We ran r2SCAN+rVV10 on tetragonal MgBeSiS<sub>4</sub> (space group No. 82) and found that its formation enthalpy is -1.13 eV atom⁻¹.
We ran r2SCAN on monoclinic cadmium zinc antimonide CdZnSb<sub>2</sub> (space group No. 14) and found that its formation enthalpy is -0.08 eV atom⁻¹.
We ran r2SCAN on hexagonal sodium tantalum oxide NaTaO<sub>2</sub> (space group No. 187) and found that its formation enthalpy is -2.43 eV atom⁻¹.
When K2HgZn2GeTe6 (space group C2/c) is calculated with r2SCAN, the formation enthalpy is -0.60 eV atom⁻¹.
When monoclinic titanium beryllium silicide Ti<sub>3</sub>Be<sub>7</sub>Si<sub>2</sub> (space group No. 5) is calculated with r2SCAN, the formation enthalpy is -0.36 eV atom⁻¹.
We ran r2SCAN on rhombohedral calcium neodymium telluride CaNd<sub>3</sub>Te<sub>4</sub> (space group No. 166) and found that its formation enthalpy is -1.73 eV atom⁻¹.
We ran HSE06 on K3CuSn2Si2 (space group Pmmn) and found that its formation enthalpy is -0.11 eV atom⁻¹.
When orthorhombic Rb<sub>4</sub>NaLu<sub>3</sub>Ta<sub>2</sub>O<sub>12</sub> (space group No. 17) is calculated with r2SCANh, the formation enthalpy is -2.94 eV atom⁻¹.